Calculated properties

Q: What does r²SCAN give for a disordered solid solution of Cu2Zn0.5Fe0.5SnS4 (I-42m)?
A: The mean nearest-neighbour Zn–S distance is 2.34 Å and the mean nearest-neighbour Fe–S distance is 2.32 Å.